1. XeF2 on rutile TiO2(110) with a fluorinated surface of 5.2 terminal and 5.2 bridging F per nm², coverage 0.87 × 10¹⁴ cm⁻², molecular state: r²SCAN+rVV10 (remark: the surface is metastable, as it has a lower form) shortest non-bonded adsorbate F to surface Ti distance 3.41 Å, largest Xe-F bond length change upon adsorption 0.015 Å